Simulation summary

gaseous Pt(CO)3(py), name: tricarbonyl(pyridine)platinum by ωB97X-D3(BJ) => zero point energy (ZPE) 3.105 eV
gaseous Y(iPr-fmd)3⁺, doublet, cation of: tris(N,N'-diisopropylformamidinato)yttrium by ωB97X-D3(BJ) => zero point energy (ZPE) 17.753 eV
gaseous Ni(OH)(hfac)⁻, doublet, anion of: (hexafluoroacetylacetonato)(hydroxo)nickel by ωB97X-D3(BJ) => zero point energy (ZPE) 2.147 eV
gaseous VO(OEt)3⁻, doublet, anion of: triethoxooxovanadium by ωB97X-D3(BJ) => zero point energy (ZPE) 5.815 eV
gaseous Co(NH2)(iPr-amd)⁺, quintet, cation of: amido(N,N'-diisopropylacetamidinato)cobalt by ωB97X-D3(BJ) (remark: a ground state's spin is unsure) => zero point energy (ZPE) 7.349 eV
gaseous Sb(tBu)Cl2⁺, doublet, cation of: (tert-butyl)dichloroantimony by ωB97X-D3(BJ) => zero point energy (ZPE) 3.345 eV
gaseous S(NMe2)2⁺, doublet, cation of: bis(dimethylamido)sulfur by ωB97X-D3(BJ) => zero point energy (ZPE) 4.548 eV
gaseous Y(NH2)(NMe2)2⁺, doublet, cation of: amidobis(dimethylamido)yttrium by ωB97X-D3(BJ) => zero point energy (ZPE) 5.051 eV
gaseous SeCl(OSiMe3)⁻, doublet, anion of: chloro(trimethylsiloxo)selenium by ωB97X-D3(BJ) => zero point energy (ZPE) 3.147 eV
gaseous MgCp(OtBu)⁻, doublet, anion of: (tert-butoxo)(cyclopentadienyl)magnesium by ωB97X-D3(BJ) (remark: the ion is at best metastable) => zero point energy (ZPE) 5.661 eV
gaseous BH2(NiPr2)⁺, doublet, cation of: (diisopropylamino)borane by ωB97X-D3(BJ) => zero point energy (ZPE) 5.889 eV
gaseous MnCp(CO)(N2)⁻, doublet, anion of: carbonyl(cyclopentadienyl)(dinitrogen)manganese by ωB97X-D3(BJ) => zero point energy (ZPE) 2.714 eV
gaseous BMe3(SMe2), name: (dimethyl sulfide)trimethylboron by ωB97X-D3(BJ) => zero point energy (ZPE) 5.274 eV
gaseous Ti(NMe2)3(O2CH), name: tris(dimethylamido)(formato)titanium by ωB97X-D3(BJ) => zero point energy (ZPE) 7.386 eV